{"compound": "ordered Ga0.75Al0.25As", "space_group": "Pm", "system": "-1% equibiaxial strain in (001)", "method": "HSE06@PBE", "computed band gap [eV]": 1.5, "experiment": "Ga0.75Al0.25As (alloy, F-43m): band gap 1.81 eV (film, 300 K, direct, reflectivity)"}
{"compound": "TaV2MoCN3", "space_group": "P3m1", "method": "PBE+rVV10L", "computed band gap [eV]": 0.0}